Calculations on [WO2(C3H2O4)2]2− in water (distorted octahedral, singlet, ligand bound by 4 carboxyl O; ligand, in any protonation state: malonate) with ωB97M-V/SMD//B3LYP-D4 with no outer waters yield an IAO charge on W of 2.03 e, a mean intrinsic atomic orbital charge per malonate ligand of -1.30 e and an avg. O(oxo) IAO charge of -0.71 e.

Calculations on the reaction Si-O + HCl → Si-Cl + H-O of one molecule with one Si-O bond in amorphous Si28B6P4O75 (BPSG, 3 B : 2 P : 14 Si) (at one 1.6 Å bond selected for low product energy, attacked Si coordinated by 4 O, leaving O by 1 B and 1 Si, Si–O–B angle 140°) with rev-vdW-DF2 on r²SCAN+rVV10 geometries (remark: not checked against measurements; the glass is a bond-switching model) yield an insertion energy of the intact molecule from the gas phase to a site beside the bond in the empty glass of -0.30 eV.

Calculations on an O atom (neighbours Zn at 2.01 Å (which has 4 O), Zn at 2.04 Å (3 O), Zn at 2.05 Å (4 O), Zn at 2.10 Å (4 O), Zn at 2.44 Å (5 O); 3.21 Å from the defect) at an O vacancy with one H 2.2 Å away (charge -1; as H on metal; the missing O was bonded to 1 In and 3 Zn; the metals nearest to the vacant site are Zn at 1.6 Å, In at 1.9 Å, Zn at 2.1 Å, Zn at 2.2 Å and Zn at 3.2 Å) in amorphous In-Zn oxide (In:Zn = 1:3) with DFT (r2SCAN) (remark: not checked against measurements; a learned potential made the glass; the structure isn't a minimum in HSE06; it may ionize in a larger cell; metals trap two of the electrons, and in HSE06 such forms are almost never as stable as charge +1; without the cell's charged background, about 0.2 eV higher per unit of positive charge; with the core hole its sign may differ) yield an O 1s binding energy shift without final-state effects, relative to the O average in the defect-free film of -0.15 eV and an initial-state ΔBE(O 1s) vs. the same atom without the defect of -0.26 eV.

With LAK on r²SCAN geometries, we obtain for an O atom (bonded to 3 In and 1 Zn; 3.43 Å from the defect) at an O vacancy with one H 4.6 Å away (charge +1; as H on metal; the missing O was bonded to 1 In and 3 Zn; the metals nearest to the vacant site are Zn at 1.9 Å, Zn at 2.3 Å, In at 2.6 Å, Zn at 2.9 Å and Ga at 3.2 Å) in a-InGaZnO4 cooled at a rate of 270 × 10¹² K/s (remark: such values missed their lab check; a learned potential made the glass; includes a lasting rearrangement of the glass) a ¹⁷O quadrupolar coupling constant C_Q of 2.81 MHz.

Calculations on the reaction HF + Si(OH)3(Si(GeH3)3) → SiF(OH)3 + SiH(GeH3)3 in aqueous solution (1 molar in pure water, molecules treated as undissociated, explicit solvent omitted) with r²SCAN-D4/SMD//B3LYP-D4 (remark: checked against only a few measurements; the continuum hydrates HF too weakly) yield a ΔrG(25 °C) of -146.4 kJ mol⁻¹.

Calculations on a P_Si center in beta-trisilicon tetranitride (orientationally averaged, 1×10²⁰ cm⁻³ defects in the -3 charge state, P displaced on relaxation into an interstitial–vacancy-like pair, without phonon–carrier scattering) with HSE06 (partly with r²SCAN force constants) + T-matrix and Boltzmann transport (remark: the same calculation in r2SCAN missed its lab check on dopants that give free carriers; the defect's scattering is probably a little low; may not be converged in the phonon mesh; this method makes the pure crystal's conductivity far too high) yield a κL at 200 K of 123 W/(m·K), a κL at 400 K of 64.7 W/(m·K) and a κL at 600 K of 46.5 W/(m·K).

With hybrid DFT (HSE06), we obtain for C_N-O_N in disilicon dinitride oxide [#36] (charge +1, spin 1/2, about C1 symmetry, nucleus: O with 2 Si at 1.62 Å, 2.82 Å from the atom with the most spin) a ¹⁷O Fermi contact term of -5.23 MHz, an anisotropic ¹⁷O hyperfine coupling constant b (A∥ = a + 2b) of -3.50 MHz, a ¹⁷O CQ of -5.18 MHz, a nuclear quadrupole coupling asymmetry η of 0.13, a spin-up minus spin-down electron count in the atom's Voronoi cell of 0.020 electrons and a Ns↑ − Ns↓ in the atom's PAW sphere of 0.001 electrons.

Calculations on a Zn atom (bonded to 4 O; to 5 O without the defect; 2.71 Å from the defect) at an O vacancy (charge +2; the missing O was bonded to 2 Ga and 2 Zn; nearest metals Ga at 2.1 Å, Ga at 2.3 Å, Zn at 2.4 Å, Zn at 2.7 Å and Ga at 3.6 Å) in amorphous gallium zinc oxide with an atomic Ga:Zn ratio of 2:1 with HSE06 on r²SCAN geometries (remark: such values missed their lab check; a learned potential made the glass) yield a ⁶⁷Zn quadrupole coupling constant (C_Q) of 20.8 MHz.